Computed values

Task: estimate the DD-PBE0 on HSE06 geometries result for Mg on Ga's site next to Zn on Ga's site in zinc-blende GaP (space group F-43m) (charge -1, spin 1/2, about Cs symmetry, nucleus: P with 4 Ga at 2.35 to 2.37 Å, 3.73 Å from the atom with the most spin, mean of 2 alike) (remark: probably depends on the cell's size; the isotropic part lacks core polarization).
Answer: A_iso(³¹P) 6.87 MHz and ³¹P anisotropic hyperfine coupling constant b (A∥ = a + 2b) 12.1 MHz